{"formula": "adsorbed HfF4 on β-Si3N4(0001) terminated with 6.0 F plus 6.0 NH per nm²", "case": "undissociated, 0.67 molecules/nm²", "xc": "r2SCAN+rVV10", "shortest Hf_ads–F_surf bond distance [Å]": 2.31, "maximum adsorption-induced Hf–F bond length change [Å]": 0.021}
{"formula": "a-SiO2 slab with 4.1 surface OH per nm²", "case": "reaction OH* + ethanedithiol → C2H5S2* + H2O (ethanedithiol = 1,2-ethanedithiol), 1.45 nm² supercell, gas pressure 10 Pa", "xc": "transition-state theory on ωB97M-V//r2SCAN+rVV10", "remark": "r2SCAN+rVV10 missed its lab check on sticking probabilities; one patch of a glass that a learned potential made; the slab has a lower form", "kB T² d ln k/dT for the reaction from the adsorbed state at 250 °C [eV]": 1.80, "log10[k(250 °C)/s⁻¹] for the adsorbed precursor state reacting": -7.0, "log10 of the back-reaction rate constant in s⁻¹ at 250 °C": 0.9, "log10 γ (γ = reaction probability per collision) at 250 °C": -16.1}
{"formula": "single W atom on freestanding monolayer 1H-MoTe2 with an O_Te substitutional defect in the upper face", "xc": "HSE06+rVV10 on r2SCAN+rVV10 geometries", "remark": "the same calculation in r2SCAN+rVV10 missed its lab check", "Eb at the lowest-energy site, relative to the free atom (positive = bound) [eV]": 6.45, "most favorable site energy, adatom on the perfect sheet as reference [eV]": -4.75}
{"formula": "Si(100)-(2×1), with one Br on each dimer atom", "case": "etch step (*Si)SiBr3 → *SiBr + SiBr2(g) (SiBr2 leaving; once the site has reacted with 2 HBr), 1.18 nm² cell", "xc": "transition-state theory on HSE06-D3(BJ)//r2SCAN+rVV10 with a ωB97M-V cluster correction", "remark": "r2SCAN+rVV10 missed its lab check on barriers; includes the strain of a crowded layer", "log10 of the rate coefficient for barrier crossing in s⁻¹ at 25 °C": -9.6, "log10 of the rate coefficient for barrier crossing in s⁻¹ at 250 °C": 0.3, "log10 of the rate coefficient for barrier crossing in s⁻¹ at 600 °C": 5.6}
{"formula": "atomic Cl adsorbed on hydroxylated monoclinic HfO2(001), with 7.6 bridging OH per nm²", "case": "coverage 0.95 per nm²", "xc": "r2SCAN+rVV10", "remark": "not checked against measurements", "adsorption energy (negative if bound) [eV]": -1.40, "Ead referenced to 0.5 Cl2 [eV]": -0.10}
{"formula": "the reaction CH3C(CH2)C(CH3)CHO* → CH3C(CH)C(CH3)CHO* + H* on Ru(10-15)", "xc": "RPBE//rev-vdW-DF2", "remark": "not checked against measurements", "surface reaction energy ΔE, each adsorbate in its own cell [eV]": 0.72}
{"formula": "low-density amorphous InGaZnO4 (5.24 g/cm³)", "case": "interstitial H (charge -1)", "xc": "r2SCAN", "remark": "not checked against measurements; a learned potential made the glass; without the cell's charged background, about 0.2 eV higher per unit of positive charge; with the core hole its sign may differ; some sites aren't minima in HSE06; some sites include a lasting rearrangement of the glass; most sites probably have a lower form", "ΔBE(O 1s) (initial state, with defect minus without for the same atoms, mean over O at r ≤ 4 Å from the defect, 32-site average) [eV]": -0.11, "minimum over 32 defect sites of the mean initial-state O 1s core-level binding-energy shift of O atoms within 4 Å of the defect, relative to the same atoms without the defect [eV]": -0.27, "defect-induced change in the average initial-state 1s binding energy of the same oxygen atoms within 4 Å of the defect (maximum across 32 sites) [eV]": 0.21}
{"formula": "bare Mo(110)", "case": "O atom (in OH; bonded to H, and to 2 Mo of the surface) of reacted MeSO3H (split into CH3OS (on Mo), O (on Mo) and OH (on Mo)), coverage 0.89 per nm²", "xc": "PBEsol ΔSCF on r2SCAN+rVV10 geometries", "remark": "not checked against measurements; other products may be lower", "core-level O 1s binding-energy shift (relative to O bonded to H and S in gaseous MeSO3H, after adding the adsorbate-free surface's work function) [eV]": -4.07}
{"formula": "a free-standing (100) film of 7 cation layers cut from polar orthorhombic (Pca21) ZrO2", "case": "polar axis c, bare", "xc": "one-shot HSE06 on r2SCAN+rVV10 orbitals and geometries", "remark": "not checked against measurements; the k-mesh can miss a band edge", "energy from the valence band maximum to the vacuum level (average of both surfaces) [eV]": 8.34, "Eea averaged over the two sides [eV]": 3.12, "computed VBM–CBM gap (counting any surface states) [eV]": 5.22}
{"formula": "P-doped silica glass (PSG, atomic P/Si = 1/8, Si32P4O74 supercell)", "case": "one NO molecule, site of lowest insertion energy in one supercell, nearest atom of the unperturbed glass 2.73 Å from its center, tightest contact N–O 2.63 Å", "xc": "PBE0-D3(BJ) on r2SCAN+rVV10 geometries", "remark": "not checked against measurements; the glass is a bond-switching model; the search can miss sites where the gas takes an electron or reacts", "gas insertion energy E_ins (w.r.t. the free gas, negative for binding) [eV]": -0.23}
{"formula": "aqueous conversion of [VO2(H2O)4]⁺ (distorted octahedral, singlet) to [VO(OH)2(H2O)]⁺ (tetrahedral, singlet)", "case": "water in the balanced reaction taken as liquid", "xc": "ωB97M-V/SMD//B3LYP-D4 with no outer waters", "remark": "not checked against measurements", "standard Gibbs energy difference (products − reactants) at 25 °C [kJ/mol]": 14.8}
{"formula": "zinc-blende AlAs", "sg": "F-43m", "case": "P on As's site, neutral, 1e20 defects/cm³", "xc": "r2SCAN + T-matrix and Boltzmann transport", "remark": "this method missed its lab check", "mean defect scattering rate of 0.5 THz phonons [ns⁻¹]": 0.0055, "mean defect scattering rate of 1 THz phonons [ns⁻¹]": 0.093, "mean defect scattering rate of 1.5 THz phonons [ns⁻¹]": 0.52, "mean defect scattering rate of 2 THz phonons [ns⁻¹]": 2.0, "mean defect scattering rate of 3 THz phonons [ns⁻¹]": 17, "mean defect scattering rate of 4 THz phonons [ns⁻¹]": 49}